First-principles data

r2SCAN gives the TaReOsAl(110) surface in #216 a γ_surf of 2.92 J m-2.
r2SCAN predicts that the Mn7Pd9(101) surface in #139 has a γ_surf of 1.82 J m-2.
PBEsol predicts that the LiCa6Ni5N6(110) surface in #10 has a γ_surf of 1.43 J m-2.
r2SCAN predicts that the Fe3Co4(11-1) surface in #12 has a γ_surf of 2.83 J m-2.
r²SCAN+U predicts that the inverse spinel nickel manganite(210) surface in #91 has a γ_surf of 1.35 J m-2.
r2SCAN predicts that the (211) surface of Mn2FeS3 in I4/mmm (remark: perhaps lowered by a distortion) has a γ_surf of 0.55 J m-2.
r2SCAN gives the NiTh2SnF4(0001) surface in #160 (spin-restricted) a γ_surf of 0.57 J m-2.
r²SCAN+rVV10 predicts that the (111) surface of Bi2Tc2O7 in Fd-3m has a γ_surf of 1.19 J m-2.
r2SCAN gives the BaMnO2(001) surface in #74 a γ_surf of 0.45 J m-2.
r²SCAN+rVV10 predicts that the copper antimony diselenide(01-13) surface in #156 has a γ_surf of 0.37 J m-2.
r2SCAN predicts that the Zr4TaWTc4C5(100) surface in #59 has a γ_surf of 1.99 J m-2.
r2SCAN gives the MgZr2CN2(01-12) surface in #164 a γ_surf of 1.36 J m-2.